First-principles data

MnPd₃Co₃Pt intermetallic (space group P4mm) / PET-OMat-S (machine-learned potential) / bulk elastic modulus: 142 GPa
Al2SSeTe (space group Cm), on the lattice of Ga2SSeTe / vdW-DF2 / bulk elastic modulus: 24 GPa
BaPdZn₃ intermetallic (space group Pm3̄m) / SG4 / bulk elastic modulus: 62 GPa
Y₂NiAl₄Si₂ (yttrium nickel aluminum silicide) (space group I4/mmm) / MACE-MPA-0 (machine-learned potential) / bulk elastic modulus: 93 GPa
MgCdS2 (space group P-4m2) / r²SCAN / bulk elastic modulus: 61 GPa
TaAu₃ intermetallic (space group I4/mmm) / GGA-PBEsol / bulk elastic modulus: 210 GPa
Sc₄SnTe₃ (scandium tin telluride) (space group Pm3̄m) / MACE-MPA-0 (machine-learned potential) / bulk elastic modulus: 58 GPa
MgHfPd₂ intermetallic (space group Cmmm) / PET-MAD-S 1.6 (machine-learned potential) / bulk elastic modulus: 102 GPa
HfTaAl (space group P63/mmc) / r²SCAN / bulk elastic modulus: 152 GPa
ZnCu2Al2Se6 (space group P1) / PET-OMat-S (machine-learned potential) / bulk elastic modulus: 38 GPa
Ca₂MgS₃ (calcium magnesium sulfide) (space group P3̄m1) / WC / bulk elastic modulus: 66 GPa
Sr₂SnO₂S₂ (space group C2/m) / GGA-PBEsol / bulk elastic modulus: 65 GPa
Mn6CoPtNi4 (space group Amm2) / PET-OMat-S (machine-learned potential) / bulk elastic modulus: 171 GPa
LuAuO₂ (lutetium gold oxide) (space group R3̄m) / r²SCAN / bulk elastic modulus: 133 GPa
V₂WRe₂ intermetallic (space group R3̄m) / PET-OMat-S (machine-learned potential) / bulk elastic modulus: 277 GPa
Zn₂STe (space group I4̄2d) / GGA-PBEsol / bulk elastic modulus: 63 GPa
HfSi₅N₈ (space group F4̄3m) / GGA-PBEsol / bulk elastic modulus: 275 GPa
MnCo₂Mg₃ intermetallic (space group P4/mmm) / GGA-PBEsol / bulk elastic modulus: 85 GPa
Pt5TiGe3 (space group Amm2) / PET-OMat-S (machine-learned potential) / bulk elastic modulus: 151 GPa
Ti₄Mo intermetallic (space group R3̄m) / r²SCAN / bulk elastic modulus: 136 GPa
Nb4Au3 (space group P6/mmm) / PET-MAD-S 1.6 (machine-learned potential) / bulk elastic modulus: 192 GPa
Gd4BiSbN4 (space group P4/mmm), on the lattice of Gd4BiSbO4 / GGA-PBEsol / bulk elastic modulus: 54 GPa
Cs3KAg2Sb2 (space group Pm) / GGA-PBEsol / bulk elastic modulus: 16 GPa
Ti2Zr2O (space group P4/mmm) / BEEF-vdW / bulk elastic modulus: 136 GPa
ZrFeCoIn intermetallic (space group F4̄3m) / GGA-PBEsol / bulk elastic modulus: 176 GPa
InGaAlN₃ (indium gallium aluminum nitride) (space group P3m1) / PET-MAD-S 1.6 (machine-learned potential) / bulk elastic modulus: 176 GPa
GdIG (Gd₃Fe₅O₁₂) / r²SCAN / bulk elastic modulus: 164 GPa
WRu₂Zn intermetallic (space group Fm3̄m) / HSEsol / bulk elastic modulus: 308 GPa
Sr₂Te₃ (strontium telluride) (space group P1̄) / PET-MAD-S 1.6 (machine-learned potential) / bulk elastic modulus: 32 GPa
MgTi₂B₆ (magnesium titanium boride) (space group P6/mmm) / r²SCAN / bulk elastic modulus: 222 GPa
Co₅Ni₃ intermetallic (space group Cmmm) / MEAM (force field) / bulk elastic modulus: 209 GPa
Fe₂NiPd intermetallic (space group P4/nmm) / GGA-PBEsol / bulk elastic modulus: 204 GPa